Computed values

1. carbon (C) in Fd-3m, no. 227, B at a substitutional site paired with N at a substitutional site (B<sub>C</sub>–N<sub>C</sub>), charge -1, spin 1/2, about Cs symmetry, nucleus: C with 4 C at 1.53 to 1.55 Å, 2.36 Å from the atom with the most spin, mean of 2 alike: r2SCAN on HSE06 geometries (remark: in a test radical the isotropic part was over 25% off the all-electron value) ¹³C isotropic hyperfine parameter a<sub>iso</sub> 39.2 MHz, anisotropic ¹³C HFC A<sub>aniso</sub> (A∥ = A<sub>iso</sub> + 2A_aniso) 2.64 MHz
2. 4H-silicon carbide in P6<sub>3</sub>mc, no. 186, Be substitutional on Si paired with a P substitutional on Si (Be<sub>Si</sub>–P<sub>Si</sub>), 4H polytype, charge 0, spin 1/2, on the hexagonal site of Si and the quasi-cubic site of Si, about C1 symmetry, nucleus: C with 4 Si at 1.89 to 1.90 Å, 2.96 Å from the atom with the most spin: r2SCAN on HSE06 geometries (remark: in a test radical the isotropic part was over 25% off the all-electron value) ¹³C isotropic hyperfine parameter a<sub>iso</sub> 16.4 MHz, anisotropic ¹³C HFC A<sub>aniso</sub> (A∥ = A<sub>iso</sub> + 2A_aniso) 7.28 MHz